## initially bare Al(111), then modified (added O: 4.8 per nm²), recoil ejection of Al from the surface, kick along the outward normal to the Al atom, which has 8 Al-Al and 2 Al-O bonds to the surface and lies 0.70 Å below the highest atom, 0.83 nm² cell at 0 K, one trajectory after a recoil of 6.754 eV
r2SCAN molecular dynamics results
kinetic energy of the Al along the normal (at 7.85 fs): 6.33 eV
kinetic energy of the Al along the normal (at 15.95 fs): 5.93 eV
kinetic energy of the Al along the normal (at 22.92 fs): 5.38 eV
kinetic energy of the Al along the normal (at 31.96 fs): 4.34 eV
kinetic energy of the Al along the normal (at 42.26 fs): 3.21 eV
kinetic energy of the Al along the normal (at 52.21 fs): 2.36 eV